Calculated properties

* bixbyite In2O3 (Ia-3), Bi on In's site, on the In site with 6 O neighbours at a mean 2.19 Å, net spin 1 μB at charge +1 and 0 μB at charge 0: DD-r2SCAN trap level E_t − E_v (0/+) 2.21 eV, trap depth E_c − E_t (0/+) 1.31 eV
* beta-trisilicon tetranitride (#176), substitutional O impurity at the N site neighboring a Si-on-N antisite, lowest-energy configuration for each charge state: r²SCAN (remark: not checked against measurements) trap level E_t − E_v (2-/-) 3.77 eV, ∂(ε(-1/-2) − E_VBM)/∂P 0 meV/GPa, linear pressure coefficient of E_CBM − ε(-1/-2) 14 meV/GPa
* wurtzite GaN (P63mc), Mn on Ga's site, net spin 3 μB at charge +1 and 4 μB at charge 0: HSE06 trap level E_t − E_v (0/+) 0.87 eV, trap depth E_c − E_t (0/+) 2.34 eV
* In_int inside the layer in free-standing InSe monolayer: r2SCAN+rVV10+SOC (remark: the same atoms are lower as another defect; such values missed their lab check) trap level E_t − E_v (0/+) 1.28 eV, trap depth E_c − E_t (0/+) 0.77 eV, ε(+1/0) vs. vacuum -4.96 eV, trap level E_t − E_v (-/0) 1.78 eV, trap depth E_c − E_t (-/0) 0.27 eV, ε(0/-1) vs. vacuum -4.46 eV